InNi₃ (Pm3̄m, No. 221) (uniaxial [110] strain of +2%) was studied in DFT-r2SCAN, where its theoretical density equals 9.474 g/cm^3, its mean nearest-neighbor separation equals 2.612 Å, its distance from nickel to the closest atom in its first coordination shell equals 2.612 Å, its distance from nickel to the furthest atom in its first coordination sphere equals 2.668 Å and its average lateral strain equals -0.606 %.
Rb2PdO2 (Cmc21) was studied in DFT-r2SCAN, where its theoretical density equals 5.598 g/cm^3, its mean nearest-neighbor separation equals 2.350 Å, its unit-cell parameter a equals 3.205 Å, its b lattice parameter equals 11.28 Å, its unit cell dimension c equals 10.16 Å and its average distance from the Rb site to its first coordination shell equals 2.788 Å.
SnCu₄Sb (P4/mmm, No. 123) was studied in DFT-r2SCAN, where its theoretical density equals 8.581 g/cm^3, its mean nearest-neighbor separation equals 2.563 Å, its unit-cell parameter a equals 3.524 Å, its unit cell dimension c equals 7.709 Å and its mean distance d_avg of the 10 nearest atoms from the Cu site equals 2.757 Å.
NaK₂RbCl₄ (P2/m, No. 10) was studied in DFT-r2SCAN, where its theoretical density equals 2.246 g/cm^3, its mean nearest-neighbor separation equals 3.055 Å, its unit-cell parameter a equals 7.614 Å, its b lattice parameter equals 4.405 Å, its unit cell dimension c equals 7.670 Å and its angle β between the conventional lattice vectors a and c equals 109.3 deg.
Within DFT-r2SCAN, AlRh₂Ta (Fm3̄m, No. 225) is found to have a theoretical density of 11.55 g/cm^3, a mean nearest-neighbor separation of 2.683 Å, a unit-cell parameter a of 6.197 Å and a mean distance d_avg of the 8 nearest atoms from the Rh site of 2.683 Å.
Within DFT-r2SCAN, InScO2 (R-3m) is found to have a theoretical density of 5.220 g/cm^3, a mean nearest-neighbor separation of 2.091 Å, a unit-cell parameter a of 3.373 Å, a unit cell dimension c of 18.58 Å and a mean distance d_avg of the 2 nearest atoms from the Sc site of 2.052 Å.
Within DFT-HSE06, Cd₄Mg₂S₃Se₃ (Cm, No. 8) is found to have a theoretical density of 5.530 g/cm^3, a mean nearest-neighbor separation of 2.694 Å, a unit-cell parameter a of 20.21 Å, a b lattice parameter of 3.888 Å, a unit cell dimension c of 6.736 Å and an angle β between the conventional lattice vectors a and c of 109.4 deg.
ZnTiSb (P4/nmm, No. 129) was studied in DFT-r2SCAN, where its theoretical density equals 6.737 g/cm^3, its mean nearest-neighbor separation equals 2.734 Å, its unit-cell parameter a equals 3.810 Å, its unit cell dimension c equals 7.982 Å and its mean distance d_avg of the 8 nearest atoms from the Zn site equals 2.815 Å.
GaAl4N3As2 (R3m) was studied in DFT-r2SCAN, where its theoretical density equals 4.048 g/cm^3, its mean nearest-neighbor separation equals 2.082 Å, its unit-cell parameter a equals 3.180 Å, its unit cell dimension c equals 51.94 Å and its mean distance d_avg of the 4 nearest atoms from the N site equals 1.923 Å.
LiSe8 (P-1) was studied in rVV10, where its theoretical density equals 4.438 g/cm^3, its mean nearest-neighbor separation equals 2.297 Å, its unit-cell parameter a equals 5.477 Å, its b lattice parameter equals 7.183 Å, its unit cell dimension c equals 7.397 Å and its average distance from the Se site to its first coordination shell equals 2.259 Å.
Within DFT-r2SCAN, NiPtIrHf (Pmmm, No. 47) is found to have a theoretical density of 17.52 g/cm^3, a mean nearest-neighbor separation of 2.719 Å, a unit-cell parameter a of 3.811 Å, a b lattice parameter of 3.878 Å and a mean distance d_avg of the 12 nearest atoms from the Hf site of 2.757 Å.
AgBa2ReO6 (Fm-3m) was studied in DFT-HSE06, where its theoretical density equals 7.303 g/cm^3, its mean nearest-neighbor separation equals 2.145 Å, its unit-cell parameter a equals 8.456 Å and its mean distance d_avg of the 6 nearest atoms from the Ag site equals 2.357 Å.
MnPt₃Fe₂ (C2/m, No. 12) was studied in DFT-r2SCAN (remark: not the ground state), where its theoretical density equals 14.59 g/cm^3, its mean nearest-neighbor separation equals 2.646 Å, its unit-cell parameter a equals 8.322 Å, its b lattice parameter equals 3.944 Å, its unit cell dimension c equals 5.389 Å and its angle β between the conventional lattice vectors a and c equals 104.5 deg.
Within DFT-r2SCAN, HgCaSrP₂ (Cmc2₁, No. 36) is found to have a theoretical density of 5.213 g/cm^3, a mean nearest-neighbor separation of 2.756 Å, a unit-cell parameter a of 4.261 Å, a b lattice parameter of 16.84 Å, a unit cell dimension c of 6.928 Å and a mean distance d_avg of the 4 nearest atoms from the Hg site of 2.675 Å.
K2TeO4 (I-42m) was studied in DFT-r2SCAN, where its theoretical density equals 2.450 g/cm^3, its mean nearest-neighbor separation equals 2.065 Å, its unit-cell parameter a equals 6.415 Å, its unit cell dimension c equals 8.887 Å and its mean distance d_avg of the 4 nearest atoms from the K site equals 2.674 Å.
Within DFT-r2SCAN, ZnAlBiTe (R3m) is found to have a theoretical density of 5.848 g/cm^3, a mean nearest-neighbor separation of 2.686 Å, a unit-cell parameter a of 4.421 Å, a unit cell dimension c of 21.59 Å and a mean distance d_avg of the 4 nearest atoms from the Bi site of 2.710 Å.
Within DFT-HSE06, Cs2BeO2 (I4/mmm) is found to have a theoretical density of 4.120 g/cm^3, a mean nearest-neighbor separation of 2.055 Å, a unit-cell parameter a of 4.395 Å, a unit cell dimension c of 12.80 Å and a mean distance d_avg of the 5 nearest atoms from the Cs site of 3.124 Å.
ZrWC₂ (R3̄m, No. 166) was studied in DFT-r2SCAN, where its theoretical density equals 10.81 g/cm^3, its mean nearest-neighbor separation equals 2.231 Å, its unit-cell parameter a equals 3.188 Å, its unit cell dimension c equals 15.66 Å and its mean distance d_avg of the 6 nearest atoms from the Zr site equals 2.312 Å.
AlGaSe₃ (R3c, No. 161) was studied in DFT-r2SCAN, where its theoretical density equals 5.280 g/cm^3, its mean nearest-neighbor separation equals 2.521 Å, its unit-cell parameter a equals 6.449 Å, its unit cell dimension c equals 17.48 Å and its mean distance d_avg of the 4 nearest atoms from the Se site equals 2.584 Å.
GeZr₃C₃Sn (Pmm2, No. 25) was studied in r²SCAN+rVV10, where its theoretical density equals 5.548 g/cm^3, its mean nearest-neighbor separation equals 2.224 Å, its unit-cell parameter a equals 3.526 Å, its b lattice parameter equals 3.632 Å, its unit cell dimension c equals 11.71 Å and its average distance from the Zr site to its first coordination shell equals 2.185 Å.
CaPtSi (P4/nmm) was studied in DFT-r2SCAN, where its theoretical density equals 7.144 g/cm^3, its mean nearest-neighbor separation equals 2.687 Å, its unit-cell parameter a equals 4.276 Å, its unit cell dimension c equals 6.693 Å and its mean distance d_avg of the 4 nearest atoms from the Pt site equals 2.489 Å.
SnSrF₆ (Fm3̄m, No. 225) was studied in DFT-r2SCAN, where its theoretical density equals 3.169 g/cm^3, its mean nearest-neighbor separation equals 2.025 Å, its unit-cell parameter a equals 8.756 Å and its mean distance d_avg of the 6 nearest atoms from the Sn site equals 1.970 Å. As measured, it has a = 8.594 Å (ordered ReO3 type, cubic, form listed for 953 K and below).
PbK₆GeSe₆ (Cm, No. 8) was studied in DFT-r2SCAN, where its theoretical density equals 3.490 g/cm^3, its mean nearest-neighbor separation equals 2.837 Å, its unit-cell parameter a equals 9.235 Å, its b lattice parameter equals 13.12 Å, its unit cell dimension c equals 8.689 Å and its angle β between the conventional lattice vectors a and c equals 116.7 deg.
CoRu₂ (P6₃/mmc, No. 194) was studied in DFT-PBEsol, where its theoretical density equals 11.61 g/cm^3, its mean nearest-neighbor separation equals 2.433 Å, its unit-cell parameter a equals 4.094 Å, its unit cell dimension c equals 5.144 Å and its mean distance d_avg of the 8 nearest atoms from the Ru site equals 2.600 Å.